First-principles data

Calculations on Cd3PbTe4 [Pm-3m, #221] with r²SCAN yield a formation enthalpy of -0.39 eV/atom.

Calculations on In2ScAl5N8 [Cm] with PET-OMAD-S (machine-learned potential) yield a formation enthalpy of -1.09 eV/atom.

With PET-OMAD-S (machine-learned potential), we obtain for La4Y2Ge3Se3 [P-1, #2] a formation enthalpy of -1.37 eV/atom.

With rVV10, we obtain for Hf3AuN [Pm-3m, #221] a formation enthalpy of -0.89 eV/atom.